15R-ZnS (space group R3m), Se substituting for S (site 4 of 5), 1 in 20
functional: MACE-MPA-0 (machine-learned potential)
ΔE_sub: 0.3 eV

(100)-oriented Al3 As2 P1 surface (space group I-4m2), 7.9 Å film
functional: r2SCAN meta-GGA
CBM depth below vacuum: 4.3 eV

lanthanum silver oxysulfide (space group P4/nmm)
functional: MACE-MPA-0 (machine-learned potential)
heat of formation: -2.1 eV/atom

C1 N2 Nb4 Si1 (space group I4/mmm)
functional: SCAN
electronic density of states near the Fermi level (within about 0.4 eV): 0.503 states/eV per atom